DFT results

CoGa<sub>2</sub>Se<sub>4</sub> (space group P-3m1, trigonal); r²SCAN+rVV10; band center ε_4p − E<sub>F</sub> of occupied Se states -4.04 eV
Y<sub>2</sub>ZnBi<sub>4</sub> (space group P-4m2, tetragonal); r²SCAN+rVV10; band center ε_6p − E<sub>F</sub> of occupied Bi states -2.74 eV
La2PTe (space group R3m); r²SCAN+rVV10; band center ε_5s − E<sub>F</sub> of occupied Te states -11.47 eV; Te 5p electron count per atom (filled states) 4.5; band center ε_5p − E<sub>F</sub> of occupied Te states -3.12 eV
La<sub>5</sub>Ge<sub>3</sub>C (space group P6<sub>3</sub>/mcm, hexagonal); r2SCAN meta-GGA; band center ε_4p − E<sub>F</sub> of occupied Ge states -1.24 eV; C 2p electron count per atom (filled states) 3.2; band center ε_2p − E<sub>F</sub> of occupied C states -1.30 eV
InTi<sub>4</sub>S<sub>8</sub> (space group R-3m, rhombohedral); r2SCAN meta-GGA; band center ε_3p − E<sub>F</sub> of occupied S states -3.72 eV
Y<sub>2</sub>ScZrBi<sub>4</sub> (space group P2/m, monoclinic); r²SCAN+rVV10; band center ε_6s − E<sub>F</sub> of occupied Bi states -11.41 eV; Bi 6p electron count per atom (filled states) 3.9; band center ε_6p − E<sub>F</sub> of occupied Bi states -2.94 eV
Cu<sub>2</sub>AlSe<sub>2</sub>S (space group Cc, monoclinic); r2SCAN meta-GGA; band center ε_3p − E<sub>F</sub> of occupied S states -4.25 eV
Cu2InSe2S (space group Cc); r2SCAN meta-GGA; band center ε_4p − E<sub>F</sub> of occupied Se states -3.24 eV; S 3p electron count per atom (filled states) 4.8; band center ε_3p − E<sub>F</sub> of occupied S states -3.72 eV
TiTaCAs (space group P-3m1); r2SCAN meta-GGA; band center ε_4s − E<sub>F</sub> of occupied As states -11.81 eV; As 4p electron count per atom (filled states) 3.7; band center ε_4p − E<sub>F</sub> of occupied As states -3.87 eV
La<sub>2</sub>PbSe (space group I4<sub>1</sub>/amd, tetragonal); r²SCAN+rVV10; band center ε_6p − E<sub>F</sub> of occupied Pb states -1.12 eV; Se 4p electron count per atom (filled states) 4.6; band center ε_4p − E<sub>F</sub> of occupied Se states -3.67 eV
Ba<sub>2</sub>In<sub>2</sub>Ge<sub>2</sub>As (space group C2/m, monoclinic); r2SCAN meta-GGA; band center ε_4p − E<sub>F</sub> of occupied As states -1.74 eV
Y<sub>4</sub>ZrAs<sub>5</sub> (space group I4/m, tetragonal); r2SCAN meta-GGA; band center ε_4p − E<sub>F</sub> of occupied As states -3.03 eV
Y<sub>2</sub>Ti<sub>4</sub>Ga<sub>3</sub>C<sub>3</sub> (space group C2/c, monoclinic); r2SCAN meta-GGA; band center ε_4p − E<sub>F</sub> of occupied Ga states -2.73 eV; C 2p electron count per atom (filled states) 3.3; band center ε_2p − E<sub>F</sub> of occupied C states -3.05 eV
Y8P3SeS4 (space group R-3m); r2SCAN meta-GGA; band center ε_3p − E<sub>F</sub> of occupied S states -5.27 eV
Y<sub>4</sub>CTe<sub>2</sub> (space group C2/m, monoclinic); r²SCAN+rVV10; band center ε_5p − E<sub>F</sub> of occupied Te states -4.02 eV
Y<sub>4</sub>BSeS<sub>2</sub> (space group I-4m2, tetragonal); r2SCAN meta-GGA; band center ε_3p − E<sub>F</sub> of occupied S states -4.93 eV